First-principles data

Formula  Space group  Theory  PBEsol-BTE average phonon linewidth normalized by frequency at 300 K [%]  PBEsol Boltzmann-transport lattice thermal conductivity κl along the lowest-κ direction at 300 K [W/m·K]  κL,max/κL,min at 300 K from the PBEsol phonon BTE  Phonon thermal conductivity κph in the best heat-conducting direction at 300 K (Boltzmann transport, PBEsol functional) [W/m·K]  Phonon mean free path at 50% cumulative lattice thermal conductivity at 300 K (BTE, PBEsol) [nm]  Average κL at 300 K without isotope scattering (PBEsol, phonon BTE) [W/m·K]
RuTaSb  F-43m, no. 216  PBEsol  0.5  21.96  1.00  21.96  63.4  22.24